Q: What does r2SCAN+rVV10 give for the Au(111)/Mo-terminated CuAl2-structured Mo₂B(001) interface?
A: The work of separation is 3.74 J/m², the work of adhesion (at most twice the metal's surface energy) is 2.45 J/m², the contact angle is 0 degrees and the spacing is 2.32 Å.

Q: What does r2SCAN+rVV10 with HSE06 band edges give for the SrHfO₃(010)/tetragonal BaTiO₃(100) heterojunction?
A: The valence offset (film less substrate) is -0.43 eV and the conduction offset (film less substrate) is 2.03 eV.